Computed values

At the r2SCAN level, BaSr2Sn6 in P6/mmm shows a 5d-projected local density of states at the Fermi level per eV per barium atom of 0.33, a 4d-projected local density of states at the Fermi level per eV per strontium atom of 0.26, a 5s-projected local density of states at the Fermi level per eV per tin atom of 0.11 and a 5p-projected local density of states at the Fermi level per eV per tin atom of 0.33. At the r2SCAN level, La2Cu3Zn in Fmmm shows a 5d-projected local density of states at the Fermi level per eV per lanthanum atom of 1.01, a 4f-projected local density of states at the Fermi level per eV per lanthanum atom of 0.13, a 3d-projected local density of states at the Fermi level per eV per copper atom of 0.062 and a 3d-projected local density of states at the Fermi level per eV per zinc atom of 0.008. According to r2SCAN, Ni15AlSi4 in P4/mmm has a 3d-projected local density of states at the Fermi level per eV per nickel atom of 0.68, a 3p-projected local density of states at the Fermi level per eV per aluminum atom of 0.047 and a 3p-projected local density of states at the Fermi level per eV per silicon atom of 0.065. According to r2SCAN, La9Mg5Ni4 in P4/mmm has a 5d-projected local density of states at the Fermi level per eV per lanthanum atom of 1.08, a 4f-projected local density of states at the Fermi level per eV per lanthanum atom of 0.12 and a 3d-projected local density of states at the Fermi level per eV per nickel atom of 0.28.